DFT results

Q: What does r2SCAN+rVV10 give for the band of the umbrella of CH3 bonded to O (mixed with the antisymmetric deformation of CH3 bonded to O; 3 modes per cell) at the reacting site after the step O-H* + Si(nPr)(OMe)3 → O-Si(nPr)(OMe)2* + MeOH on SiO2(101) (α-cristobalite, 4.9 single silanols/nm²) (in-plane cell area of 1.6 nm²) (remark: the product may have lower forms)?
A: The share of the named motion in the band is 60 %.